Computed values

La6CoAg2N (P21/c) was studied in r2SCAN, where its mean Bader charge (La) equals 1.12 e, its mean Bader charge (Co) equals -1.55 e, its mean Bader charge (Ag) equals -1.67 e and its mean Bader charge (N) equals -1.82 e. Eu3Si2S8 (R-3c) was studied in r2SCAN+U, where its mean spins with what they induce (Eu) equals 6.32 μB. LiTc2Br8 (P1) was studied in r2SCAN+rVV10, where its energy of formation equals -0.76 eV per atom. NbV2Mn3 (P4/mmm) was studied in r2SCAN, where its permittivity at 633 nm (ε1) equals 1.7 and its permittivity at 633 nm (ε2) equals 31. Ba4AlP4 (P42/nmc) was studied in HSE06, where its computed gap of one spin equals 1.45 eV. Within r2SCAN, Mg2Pd8Bi (Immm) is found to have a resistivity times mean free path along worst axis of 21.7 ×10⁻¹⁶ Ω m². Within r2SCAN, Ba3Ga2Ge4 (C2/m) is found to have a field gradient Vzz (Ga) of 0.72 ×10²¹ V/m², a field gradient's asymmetry (Ga) of 0.55, a quadrupole coupling size (Ga) of 2.96 MHz and a highest NQR line (Ga) of 1.55 MHz. Y3TaO7 (P1) was studied in HSE06, where its computed least direct gap equals 5.16 eV, its computed band gap with spin-orbit coupling equals 5.02 eV and its computed least direct gap with spin-orbit coupling equals 5.10 eV. LaY2As3 (Immm) was studied in r2SCAN+rVV10, where its plasma frequency equals 1.27 eV, its rms Fermi velocity equals 4.84 ×10⁵ m/s, its resistivity times mean free path equals 153 ×10⁻¹⁶ Ω m², its lowest plasma frequency equals 1.25 eV, its highest plasma frequency equals 1.28 eV and its resistivity times mean free path along best axis equals 152 ×10⁻¹⁶ Ω m². CsBiHgTe3 (Cmcm) was studied in r2SCAN+rVV10, where its distance to the next valence band equals 0.01 eV. TlFe2SnCl8 (P1) was studied in r2SCAN+U+rVV10, where its Curie Weiss temperature equals -53 K. Au2MnAl (P4/mmm) was studied in r2SCAN, where its plasma frequency equals 5.91 eV, its rms Fermi velocity equals 8.88 ×10⁵ m/s, its resistivity times mean free path equals 13.0 ×10⁻¹⁶ Ω m², its lowest plasma frequency equals 5.87 eV, its highest plasma frequency equals 5.98 eV and its resistivity times mean free path along best axis equals 13.0 ×10⁻¹⁶ Ω m².